{"formula": "Hf2RuN3", "sg": "Immm", "xc": "DFT-PBEsol", "mean density of states in a window of roughly ±0.2 eV centred on E_F [states/eV per atom]": 0.236, "Hill shear modulus [GPa]": 81.16, "polycrystalline Young's modulus (Hill) [GPa]": 222.7, "ν_VRH": 0.372, "longitudinal sound speed in the polycrystalline material [km/s]": 5.598, "polycrystalline transverse sound velocity [km/s]": 2.526}
{"formula": "Hf2TiSe3Te3", "sg": "P3m1", "case": "+4.5% uniaxial strain along [11-20]", "xc": "v2-sregTM", "mean density of states in a window of roughly ±0.2 eV centred on E_F [states/eV per atom]": 0.227}